AM05 run on zinc-blende BP (F-43m), +3% shear strain between [110] and [001] finished: lowest optical phonon at the zone centre (negative if imaginary) = 814.2 cm⁻¹
SevenNet-0 (machine-learned potential) run on TiNbGa2As2 (P4mm), in the TiNbSi2As2 lattice finished: lowest optical phonon at the zone centre (negative if imaginary) = 81.71 cm⁻¹
DFT-PBEsol run on MgCd2HgS4 (I-42m), +1% biaxial strain in the (001) plane, other dimensions held finished: lowest optical phonon at the zone centre (negative if imaginary) = 44.03 cm⁻¹
r²SCAN+rVV10 run on TiSn2Se6 (C2/m), -1% (001) biaxial strain finished: lowest optical phonon at the zone centre (negative if imaginary) = -108.8 cm⁻¹
DFT-HSE06 run on rock-salt gallium telluride (Fm-3m), -2% strain applied along the [111] axis finished: lowest optical phonon at the zone centre (negative if imaginary) = 71.03 cm⁻¹
DFT-r2SCAN run on Cd3Zn2Se3STe (Cm), -1% strain applied along the [010] axis finished: lowest optical phonon at the zone centre (negative if imaginary) = 32.06 cm⁻¹
optPBE-vdW run on GaSbSSe2 (P3m1) finished: lowest optical phonon at the zone centre (negative if imaginary) = -33.39 cm⁻¹
DFT-r2SCAN run on Pb6S3SeTe2 (C2/m), under +1.8% shear between [010] and [100] finished: lowest optical phonon at the zone centre (negative if imaginary) = -33.84 cm⁻¹
SevenNet-l3i5 (machine-learned potential) run on Lu6TeO12 (R-3) finished: lowest optical phonon at the zone centre (negative if imaginary) = 84.32 cm⁻¹
PET-OMat-S (machine-learned potential) run on Ti4AgSiN2 (P-6m2) finished: lowest optical phonon at the zone centre (negative if imaginary) = 74.28 cm⁻¹
DFT-r2SCAN run on LiTl4Br3I2 (C2/m) finished: lowest optical phonon at the zone centre (negative if imaginary) = -120.9 cm⁻¹, mean electronic relative permittivity = 4.543, long-wavelength refractive index (mean over directions) = 2.131
DFT-PBEsol run on YHfP2 (R-3m) finished: lowest optical phonon at the zone centre (negative if imaginary) = 128.9 cm⁻¹, resistivity from phonons at 300 K (in the basal plane) = 17.70 μΩ cm, resistivity from phonons at 300 K (along c) = 17.98 μΩ cm, electron-phonon coupling constant λ = 0.372, electrons' mean free path at 300 K = 7.993 nm
DFT-r2SCAN run on ordered Hg0.2Zn0.8Te (R3m) finished: lowest optical phonon at the zone centre (negative if imaginary) = 20.97 cm⁻¹
HSE12s run on ZrV3P2 (I4mm) finished: lowest optical phonon at the zone centre (negative if imaginary) = 115.7 cm⁻¹
PET-OMAD-S (machine-learned potential) run on BiTeSe (C2/m) finished: lowest optical phonon at the zone centre (negative if imaginary) = 41.05 cm⁻¹
DFT-PBEsol run on In2Al2As3P (R3m) finished: lowest optical phonon at the zone centre (negative if imaginary) = 41.97 cm⁻¹